DFT results

formula & space group & system & functional & mean absolute local magnetic moment [μB] & largest local magnetic moment magnitude [μB] \\
\hline
cobalt aluminide & Pm$\bar{3}$m & random substitution of aluminum by cobalt, 2.8 per 100 lattice sites, i.e. 6% of the Al sublattice, ferromagnetic initialization & LDA on PBEsol geometries & 0.08 & 1.51 \\
cobalt monosilicide & P2$_{1}$3 & atomic site-swapping disorder, long-range order parameter S = 0.90 (S = 1 fully ordered, S = 0 fully random), ferromagnetic starting moments & PBEsol & 0.05 & 1.53 \\